[r²SCAN-L] Nb2MoGa2 (P4/mbm), neutral Nb-on-Ga antisite, 30-atom cell, from the pure elements (remark: doubtful: it includes the strain energy of another functional's geometry): defect formation energy = 3.26 eV
[GGA-PBEsol] HfNiGe₂ (Pmn2₁, No. 31), (100) facet, t_film = 7.8 Å: work function = 4.25 eV
[GGA-PBEsol] Co₇Ga (Fm3̄m, No. 225): lattice constant a = 6.995 Å
[r²SCAN] Hf4MoGe3 (I4/mcm), (101) surface, 11.7 Å film: work function = 3.80 eV